Calculated properties

| compound | case | functional | length of the breaking Ta–Cl bond [Å] | Mayer bond order of the breaking Ta–Cl bond | length of the breaking H–O bond [Å] | Mayer bond order of the breaking H–O bond | incipient Ta–O bond distance [Å] | Mayer bond order of the incipient Ta···O bond |
|---|---|---|---|---|---|---|---|---|
| Ta(CH₃O)(CH₃)₃Cl + CH₃OH → Ta(CH₃O)₂(CH₃)₃ + HCl protolysis transition state in the gas phase | reaction path with spin multiplicity 1 | ωB97X-D3(BJ) | 3.13 | 0.28 | 1.23 | 0.38 | 2.05 | 0.69 |